We ran PBEsol+DMFT at 600 K with a fixed double counting on NbMnSb in F-43m (double counting: fixed, bands: pbesol, kelvin: 600) and found that its magnetic-ion contribution to the states at the poorer edge of the DMFT gap (0 if there is no gap or a wide band sets it) is 0.00 %.

When the (0001) surface plane of rhombohedral La2Ru3Ge in R-3m is calculated with DFT (PBEsol), the surface formation energy is 1.5 J/m2.

When the (112) surface plane of orthorhombic TaNiB in Pnma (non-spin-polarized) is calculated with r2SCAN meta-GGA, the surface formation energy is 3.3 J/m2.

We ran r2SCAN meta-GGA on cubic Mn in P4132 and found that its crystal density is 6.39 g/cm^3, its formation energy ΔE_cp relative to the most competing phases is 21 meV per atom, its crystal binding energy relative to isolated atoms is 3.21 eV/atom and its N(E_F) is 0.33 per eV per atom. Experimentally, it has a density of 7.29 g/cm³ (β). Experimentally, Mn (I-43m) has a cohesive energy of 67.7 kcal/mol (298 K).

When Ca2SiO4 in Pbam is calculated with r2SCAN meta-GGA, the optical dielectric constant calculated with r2SCAN is 3.47.

We ran r2SCAN+rVV10 on orthorhombic Sc2Ge2N4Se in Amm2 and found that its net spin moment is 0.0 Bohr magnetons per atom.

We ran r2SCAN meta-GGA on monoclinic CaTcSiO5 in C2/c and found that its bulk elastic modulus is 133 GPa.

When monoclinic Ge3WN6 in Cm is calculated with r2SCAN meta-GGA, the crystal density is 7.43 g/cm^3, the formation energy ΔE_cp relative to the most competing phases is 231 meV per atom, the crystal binding energy relative to isolated atoms is 4.86 eV/atom and the N(E_F) is 0.03 per eV per atom.